Computed values

zinc blende GaN, -3% (110) biaxial strain, out-of-plane dimension fixed by RS-DDH => computed band gap 3.47 eV [measured: unstrained GaN (zincblende, F-43m): band gap = 3.3 eV (low temperature)]
Sn3Si4C3 (R3m) by DFT (PBEsol) => elastic constant C33 208.7 GPa, elastic constant C44 6.97 GPa, Poisson's ratio (Hill average) 0.387
Al4GaInPd4 (C2/m, No. 12), uniaxially strained by -2% along [001] by DFT (PBEsol) => computed band gap 0.00 eV
NaCa3Zn2 (P4mm) by DFT (r2SCAN) (remark: without LO-TO splitting) => top optical phonon 175 cm⁻¹
Li4Rb2PSb (Pmm2, No. 25) by DFT (PBEsol) (remark: doubtful) => static permittivity 11.9
CdAt2 (R-3m, No. 166), under an applied pressure of 0.5 GPa by HSE06+D3 => computed smallest direct gap 2.366 eV
Al2LiNaTe4 (I-4, No. 82) by M06-HF => computed smallest direct gap 7.524 eV
Li2Ca (Fd-3m, No. 227), with the lattice vectors of CaAl2 by DFT (PBEsol) => resistivity at 300 K 29.3 μΩ cm
Ir5Nb3 (Amm2, No. 38) by DFT (PBEsol) => computed band gap 0.00 eV
kesterite-type ZnCu2GeTe4, +2% axial strain along [100] at fixed cross-section by hybrid DFT (HSE06) => computed smallest direct gap 0.666 eV
CuLaO3 (R-3c, No. 167), uniaxially strained by -2.4% along [0001] by DFT (PBEsol) => density of states within about 0.2 eV of the Fermi level 0.272 states/eV per atom, energy relative to the unstrained cell 4.143 meV/atom, uniaxial stress, positive in tension -4.950 GPa
Li3CoO4 (Cmmm) by hybrid DFT (HSE06) (remark: not the ground state) => volume 8.0 Å³ per atom
InVHf2 (P4/mmm, No. 123) by DFT (PBEsol) (remark: without LO-TO splitting) => top optical phonon 206 cm⁻¹
NiPdGe (P4/nmm, No. 129), uniaxially strained by +0.5% along [110] by PET-OMat-S (machine-learned potential) (remark: without LO-TO splitting) => top optical phonon 284 cm⁻¹
LaMgNS (P4/mmm, No. 123) by PET-OMat-S+D3(BJ) (machine-learned potential) => bulk modulus 97 GPa
GaScMg3O6 (R3m, No. 160) by r²SCAN+D3(BJ)-ATM => lowest optical phonon at the zone centre (negative if imaginary) 78.73 cm⁻¹, mean electronic relative permittivity 3.325, long-wavelength refractive index (mean over directions) 1.823, birefringence (extraordinary less ordinary index) -0.060
AlCuCoTa (F-43m, No. 216) by DFT (PBEsol) (remark: without LO-TO splitting) => top optical phonon 304 cm⁻¹
Cd3Mg3SeTe5 (P3m1, No. 156) by DFT (r2SCAN) => energy of formation -0.85 eV per atom
GaIn2N2As (P3m1, No. 156) by DFT (PBEsol) => volume 17.6 Å³ per atom
SmKSe2 (R-3m, No. 166), under an applied pressure of 1.5 GPa by WC => computed band gap 0.00 eV
ordered Cs0.5Na0.5H (R3m, No. 160) by mBEEF (remark: doubtful) => hole mass (harmonic mean over directions) 1.107 m_e
ZnNiSc2 (Cmmm, No. 65) by SOGGA11 => density of states within about 0.4 eV of the Fermi level 0.750 states/eV per atom
AuCaSb (P63mc, No. 186), uniaxially strained by +1.2% along [1-100] by DFT (r2SCAN) => computed band gap 0.00 eV
InGa4P4Sb (Cm) by DFT (PBEsol) => highest zone-centre vibration of the computed cell 367.2 cm⁻¹, energy of mixing from In5P4Sb and Ga5P4Sb in the Cm structure 6.543 meV/atom